Calculated properties

one additional Br atom incorporated in an amorphous Ti37Al27C36 matrix, mean over cells, without zero-point energy by r²SCAN (remark: not checked against measurements; the chain of hops may not join up in DFT; for H in metallic glasses such barriers are mostly above the measured ones; a learned potential made the glass) -> permeability activation energy EΦ per atom referenced to Br2(g) 3.30 eV
an extra O atom in amorphous TaB2, in one cell, at the highest saddle of the easiest endless path, with nearby atoms B 1.40, Ta 1.99, Ta 2.03 Å away, without zero-point energy by RPBE on rescaled r2SCAN geometries (remark: not checked against measurements; an unconverged hop may be higher; for H in metallic glasses such barriers are mostly above the measured ones; a learned potential made the glass) -> activation energy for permeation per atom relative to triplet O2 gas 0.48 eV, Ea,diff 2.37 eV